- methylated amorphous SiO2 (a model of SiOCH), with 2.8 Si-CH3 and 1.4 OH per nm², reaction O-H* + Ir(acac)3 → O-Ir(acac)2* + Hacac (Ir(acac)3 = tris(acetylacetonato)iridium) at a full inhibitor layer of (dimethylamino)trimethylsilane (bound by SiMe3(NMe2) + H* → SiC3H9* + C2H7N; 0.7 per nm²), 1.45 nm² cell, gas at 10 Pa: transition-state theory on r²SCAN+rVV10 (remark: not checked against measurements; one patch of a glass that a learned potential made; the slab may have a lower form; with estimated vibrations) log10 of the reverse rate constant in s⁻¹ at 250 °C 4.7, Arrhenius desorption energy E_des of the gaseous product, T = 250 °C 1.63 eV, log10 of the pre-exponential factor for product desorption in s⁻¹ at 250 °C 17.8, log10 of the first-order rate constant for desorption of the gaseous product in s⁻¹ at 250 °C 2.1
- clean Cu(111), reaction HfCl4 → HfCl3* + Cl* at a full inhibitor layer of ethanol (bound by EtOH → C2H5O* + ½ H2; 4.7 per nm²), less one molecule per cell,, 1.48 nm² periodic slab, gas held at 10 Pa: transition-state theory on r²SCAN+rVV10 (remark: not checked against measurements; the inhibitors move aside, over an unknown barrier; with estimated vibrations) log10 of the reverse rate constant in s⁻¹ at 250 °C 10.7
- clean W(110), reaction Al(iBu)3 → Al(iBu)2* + iBu* (Al(iBu)3 = triisobutylaluminium), 1.48 nm² periodic slab, gas held at 10 Pa: transition-state theory on rev-vdW-DF2//r²SCAN+rVV10 (remark: this method missed its lab check on sticking probabilities) log10 of the reverse rate constant in s⁻¹ at 250 °C 5.7, log10 of the reaction probability per impingement at T = 250 °C 0.0
- amorphous HfO2 film surface with an areal OH density of 6.7/nm², reaction O-H* + Hf(OtBu)4 → O-Hf(OtBu)3* + tBuOH (Hf(OtBu)4 = tetrakis(tert-butoxo)hafnium) at a full inhibitor layer of aniline (bound by aniline + OH* → C6H6N* + H2O; 4.2 per nm²), less one molecule per cell,, 1.19 nm² periodic slab, gas held at 10 Pa: transition-state theory on HSE06-D3(BJ)//r²SCAN+rVV10 (remark: not checked against measurements; a surface atom is drawn up, over an unknown barrier; an unconfirmed saddle; one patch of a glass that a learned potential made; with estimated vibrations) log10 of the reverse rate constant in s⁻¹ at 250 °C 12.9, log10 of the reaction probability per impingement at T = 250 °C -14.9
- bare amorphous Al2O3 surface, reaction Ru(EtCp)2 → Ru(EtCp)* + EtCp* (Ru(EtCp)2 = bis(ethylcyclopentadienyl)ruthenium), 1.11 nm² periodic slab, gas held at 10 Pa: transition-state theory on r²SCAN+rVV10 (remark: this method missed its lab check on sticking probabilities; one patch of a glass that a learned potential made; the saddle covers only part of the step) log10 of the reverse rate constant in s⁻¹ at 250 °C 8.4
- Cu2O(100) with bridging OH at an areal density of 5.6/nm², standing in for copper's native oxide, reaction C6H6N* + H2 → aniline + H* at a full inhibitor layer of aniline (bound by aniline + OH* → C6H6N* + H2O; 4.2 per nm²), 1.43 nm² periodic slab, gas held at 10 Pa: transition-state theory on rev-vdW-DF2//r²SCAN+rVV10 (remark: r2SCAN+rVV10 missed its lab check on layers' densities and losses; a higher saddle may lie on the way; a lower path may exist) log10 of the reverse rate constant in s⁻¹ at 250 °C 3.7, log10 of the reaction probability per impingement at T = 250 °C -16.8
- H-terminated Si(100)-(2×1), one H per surface dimer atom, reaction Si-H* + Ru(cymene)(chd) → Si-Ru(cymene)(chd·H)* (Ru(cymene)(chd) = (1,3-cyclohexadiene)(p-cymene)ruthenium), 1.18 nm² periodic slab, gas held at 10 Pa: transition-state theory on optB88-vdW//r²SCAN+rVV10 (remark: r2SCAN+rVV10 missed its lab check on sticking probabilities; a lower path may exist; the path runs on past a lower product; the saddle covers only part of the step; with estimated vibrations) log10 of the reverse rate constant in s⁻¹ at 250 °C 0.5
- hydroxylated monoclinic ZrO2(-111), with 4.5 bridging OH per nm², reaction MoCl5 → MoCl4* + Cl* at a full inhibitor layer of acetic acid (bound by AcOH + OH* → C2H3O2* + H2O; 4.5 per nm²), 1.33 nm² cell, gas at 10 Pa: transition-state theory on r²SCAN+rVV10 (remark: not checked against measurements; a higher saddle may lie on the way; a surface atom is drawn up, over an unknown barrier; an unconfirmed saddle; other bonds change too; with estimated vibrations) log10 of the reverse rate constant in s⁻¹ at 400 °C -1.5
- clean Mo(110), reaction Mo(CO)6 → Mo(CO)5* + CO* at a full inhibitor layer of benzotriazole (bound by benzotriazole → C6H5N3*; 2.0 per nm²), 1.54 nm² periodic slab, gas held at 10 Pa: transition-state theory on rev-vdW-DF2//r²SCAN+rVV10 (remark: not checked against measurements; a higher saddle may lie on the way; from a constrained structure, not a true saddle; the inhibitors move aside, over an unknown barrier; with estimated vibrations) log10 of the reverse rate constant in s⁻¹ at 250 °C 4.8, log10 of the forward rate per site in s⁻¹ at 250 °C, ignoring the reverse reaction 4.1
- clean Ru(0001), reaction HfI4 → HfI3* + I* at a full inhibitor layer of (dimethylamino)trimethylsilane (bound by SiMe3(NMe2) → SiC5H14N* + ½ H2; 1.9 per nm²), 1.57 nm² periodic slab, gas held at 10 Pa: transition-state theory on r²SCAN+rVV10 (remark: not checked against measurements; from a constrained structure, not a true saddle; other bonds change too; the inhibitors move aside, over an unknown barrier; the top may be a constrained point on the way into the layer; with estimated vibrations) log10 of the reverse rate constant in s⁻¹ at 250 °C -18.2
- a-Si3N4 with 4.3 NH2/nm² and 4.3 NH/nm², reaction N-H* + TaCl5 → N-TaCl4* + HCl, 1.16 nm² periodic slab, gas held at 10 Pa: transition-state theory on HSE06-D3(BJ)//r²SCAN+rVV10 (remark: r2SCAN+rVV10 missed its lab check on sticking probabilities; its edge-sharing tetrahedra may be unusually reactive; one patch of a glass that a learned potential made; the adsorbed by-product has given its proton to another atom; the slab has a lower form) log10 of the reverse rate constant in s⁻¹ at 250 °C 7.5
- bare TiN(100), reaction [C2H3O2]* + TiCl4 → Cl* + [C2H3O2]TiCl3* at a full inhibitor layer of acetic acid (bound by AcOH → C2H3O2* + ½ H2; 5.6 per nm²), 1.78 nm² cell, gas at 10 Pa: transition-state theory on optB88-vdW//r²SCAN+rVV10 (remark: not checked against measurements; an unconfirmed saddle; with estimated vibrations) log10 of the reverse rate constant in s⁻¹ at 250 °C 11.4
- clean Pt(111), reaction HfCl4 → HfCl3* + Cl* at a full inhibitor layer of butanethiol (bound by BuSH → C4H9S* + ½ H2; 5.4 per nm²), less one molecule per cell,, 1.67 nm² periodic slab, gas held at 10 Pa: transition-state theory on r²SCAN+rVV10 (remark: not checked against measurements; from a constrained structure, not a true saddle; the inhibitors move aside, over an unknown barrier; the top may be a constrained point on the way into the layer; with estimated vibrations) log10 of the reverse rate constant in s⁻¹ at 250 °C 9.4, log10 of the forward rate per site in s⁻¹ at 250 °C, ignoring the reverse reaction 4.0
- amorphous TiO2 film surface with an areal OH density of 4.1/nm², reaction O-H* + Hf(NMe2)4 → O-Hf(NMe2)3* + HNMe2 (Hf(NMe2)4 = tetrakis(dimethylamido)hafnium) at a full inhibitor layer of aniline (bound by aniline + OH* → C6H6N* + H2O; 2.7 per nm²), 1.46 nm² periodic slab, gas held at 10 Pa: transition-state theory on optB88-vdW//r²SCAN+rVV10 (remark: not checked against measurements; a surface atom is drawn up, over an unknown barrier; one patch of a glass that a learned potential made; with estimated vibrations) log10 of the reverse rate constant in s⁻¹ at 250 °C 4.9, Arrhenius desorption energy E_des of the gaseous product, T = 250 °C 1.42 eV, log10 of the first-order rate constant for desorption of the gaseous product in s⁻¹ at 250 °C 4.3
- native-oxide model for ruthenium consisting of a disordered RuO2 layer on Ru(0001) with 3.8 OH per square nanometre, reaction O-H* + Hf(NMe2)4 → O-Hf(NMe2)3* + HNMe2 (Hf(NMe2)4 = tetrakis(dimethylamido)hafnium) at a full inhibitor layer of acetic acid (bound by AcOH + OH* → C2H3O2* + H2O; 3.8 per nm²), less one molecule per cell,, 1.57 nm² periodic slab, gas held at 10 Pa: transition-state theory on optB88-vdW//r²SCAN+rVV10 (remark: not checked against measurements; from a constrained structure, not a true saddle; its electronic state is in doubt; one patch of a glass that a learned potential made; other bonds change too; the reference layer relaxed to a lower form; with estimated vibrations) log10 of the reverse rate constant in s⁻¹ at 250 °C 12.5, log10 of the reaction probability per impingement at T = 250 °C 0.0
- native cobalt oxide, modelled as wurtzite CoO(0001) with 5.7 bridging OH/nm², reaction HfCl4 → HfCl3* + Cl* at a full inhibitor layer of aniline (bound by aniline + OH* → C6H6N* + H2O; 3.6 per nm²), 1.40 nm² periodic slab, gas held at 10 Pa: transition-state theory on r²SCAN+rVV10 (remark: not checked against measurements; from a constrained structure, not a true saddle; other bonds change too; the constraint may raise the top; with estimated vibrations) log10 of the reverse rate constant in s⁻¹ at 250 °C 3.3
- bare C54-TiSi2(001), reaction RuCp2 → C10H9Ru* + H* (by C-H scission, with further changes of bonds; RuCp2 = bis(cyclopentadienyl)ruthenium), 1.57 nm² cell, gas at 10 Pa: transition-state theory on r²SCAN+rVV10 (remark: this method missed its lab check on sticking probabilities; a higher saddle may lie on the way; other bonds change too; the slab has a lower form) log10 of the reverse rate constant in s⁻¹ at 250 °C 2.7, log10 of the reaction probability per impingement at T = 250 °C 0.0